A (001) slab of K2TlCl3 in Immm, No. 71 (13.3 Å film) was studied in PET-OMAD-S (machine-learned potential), where its surface energy per unit area equals 0.3 J/m².
A (100) slab of Cs2IrClBr5 in I4mm, No. 107 (3.7 Å film) was studied in PBEsol, where its surface energy per unit area equals 0.1 J/m².
Within HSE06, a (110) slab of RhPt2Zn3 in P4/mmm, No. 123 (10.7 Å film) (remark: doubtful: it includes the strain energy of another functional's geometry) is found to have a surface energy per unit area of 1.6 J/m².
Within HSE06, the (100) surface of YRh2B2C in I4/mmm (9.4 Å film) (remark: doubtful: it includes the strain energy of another functional's geometry) is found to have a surface energy per unit area of 2.0 J/m².
Within PBEsol, a (010) slab of barium acetylide in C2/c, No. 15 (7.1 Å film) (remark: doubtful: the cells may differ in a second way, such as a distortion that only some of them made, so their differences needn't come from the stated change) is found to have a surface energy per unit area of 0.7 J/m².
The (110) surface of Sc2TiAs3 in I4/mmm (8.0 Å film) was studied in WC (remark: doubtful: it includes the strain energy of another functional's geometry), where its surface energy per unit area equals 0.8 J/m².
A (110) slab of MgPtPdGe in F-43m, No. 216 (8.8 Å film) was studied in PBEsol, where its surface energy per unit area equals 0.9 J/m².
The (100) surface of CdZnSSe in Pmn21 (4.0 Å film) was studied in HSE06, where its surface energy per unit area equals 0.3 J/m².
A (10-10) slab of PbSnSSe in R-3m, No. 166 (6.0 Å film) was studied in r2SCAN, where its surface energy per unit area equals 0.3 J/m².
A (001) slab of Ag4Cu in Cmcm, No. 63 (6.0 Å film) was studied in r2SCAN, where its surface energy per unit area equals 1.1 J/m².
A (100) slab of Cd2ZnTe3 in C2, No. 5 (6.7 Å film) was studied in PBEsol, where its surface energy per unit area equals 0.3 J/m².
The (10-10) surface of ScIrSn in P-62m (6.5 Å film) was studied in PET-MAD-S 1.6 (machine-learned potential), where its surface energy per unit area equals 1.7 J/m².